DFT results

compound; symmetry; system; method; remark; zero-phonon line (ZPL) for electron capture at q = 0 [eV]; lattice reorganization energy λ (e⁻ capture, initial q = 0) [eV]; avg. phonon energy (e⁻ capture at q = 0) [meV]; lower limit on the Huang–Rhys factor for electron capture by a center of charge 0; classical barrier for nonradiative electron capture in the 0 charge state [eV]; PL peak position for radiative electron capture by the 0 charge state [eV]
lithium orthogermanate; Cmcm, orthorhombic; Al_Ge defect; r2SCAN with HSE06 band edges; further charges may be stable; 3.82; 1.23; 74; 16.6; 1.37; 2.59